First-principles data

compound & space group & method & DOS(E_F) (with SOC) [per eV per atom] \\
\hline
Al2 Hf9 In1 & P4/mmm & DFT (r2SCAN) & 0.82 \\